First-principles data

With WC, we obtain for a neutral Nb-on-Ti antisite in Ti2Nb2C3 [P-1] (28-atom cell) a DOS within ~0.4 eV of EF of 0.394 states/eV per atom.
With DFT-PBEsol, we obtain for a phosphorus substitutional on carbon (P_C) in SnSi4CGe4 [I-4m2] (substituted fraction x = 1/5) a DOS within ~0.4 eV of EF of 0.178 states/eV per atom.
Calculations on neutral carbon in an interstitial position (C_i) in Mg3Y3CuZnGa [P3] (27 atoms per supercell) with TM yield a DOS within ~0.4 eV of EF of 0.715 states/eV per atom.
With HSEsol, we obtain for Ag3Zn4Al4 [P-1] a DOS within ~0.4 eV of EF of 0.257 states/eV per atom.
With DFT-PBEsol, we obtain for Ba4Sr8MgIn3 [I4mm] a DOS within ~0.4 eV of EF of 1.073 states/eV per atom, a G_Hill of 9.76 GPa, an aggregate Young's modulus Y (VRH) of 24.33 GPa, a Γ-point frequency of the computational cell's topmost phonon branch of 158.9 cm-1, a mixing enthalpy with respect to P4mm BaSr2Mg and P4mm BaSr2In of -3.935 meV/atom and a νH of 0.246.
With HISS, we obtain for a nitrogen substitutional on oxygen (N_O) in CrSnO2 [R-3m] (substituted fraction x = 1/14) a DOS within ~0.4 eV of EF of 0.075 states/eV per atom, an electron spin polarization in an energy window around EF of 0.09 % and a largest on-site spin moment of 2.653 μ_B.
Calculations on Mn2CrGeS6 [R3] with MS-B86bl yield a DOS within ~0.4 eV of EF of 0.292 states/eV per atom, an electron spin polarization in an energy window around EF of 52.59 % and a largest on-site spin moment of 3.852 μ_B.
Calculations on Zr4GaB [P4/mcc] with DFT-HSE06 yield a DOS within ~0.4 eV of EF of 0.780 states/eV per atom.
With DFT-r2SCAN, we obtain for a neutral gold-on-manganese antisite defect (Au_Mn) in NbMnAu2 [P4/mmm] (32 atoms per supercell) a DOS within ~0.4 eV of EF of 0.566 states/eV per atom, an electron spin polarization in an energy window around EF of 0.41 %, a total spin moment ms of the cell of 4.589 μ_B and a largest on-site spin moment of 4.100 μ_B.
With LAK, we obtain for a neutral vacancy on the ruthenium sublattice (V_Ru) in RuGa [P4/mmm] ((001)-oriented, in-plane biaxial strain of -1.5%, supercell size 32 atoms) a DOS within ~0.4 eV of EF of 0.697 states/eV per atom.
With DFT-HSE06, we obtain for SnPt11Al4 [P4/mmm] (middle pair) a DOS within ~0.4 eV of EF of 0.192 states/eV per atom.
With DFT-r2SCAN, we obtain for strontium chromium rhenium oxide [Fm-3m] (remark: doubtful) a DOS within ~0.4 eV of EF of 0.225 states/eV per atom, an electron spin polarization in an energy window around EF of -98.83 % and a largest on-site spin moment of 2.536 μ_B.
Calculations on a chromium substitutional on iron (Cr_Fe) in Mn3FeP2 [Pm] (substituted fraction x = 1/4) with EV93 (remark: doubtful) yield a DOS within ~0.4 eV of EF of 0.749 states/eV per atom, an electron spin polarization in an energy window around EF of -1.82 %, a total spin moment ms of the cell of 0.279 μ_B and a largest on-site spin moment of 3.208 μ_B.
With r2SCAN+rVV10, we obtain for a neutral Ni-on-Nb antisite in NbNi2Al [P63/mmc] (32-atom cell) a DOS within ~0.4 eV of EF of 0.586 states/eV per atom.
With OFR2, we obtain for Y2NiSi2 [C2/m] a DOS within ~0.4 eV of EF of 0.645 states/eV per atom.
Calculations on BaSrPt2In4 [P-1] with DFT-r2SCAN yield a DOS within ~0.4 eV of EF of 0.394 states/eV per atom.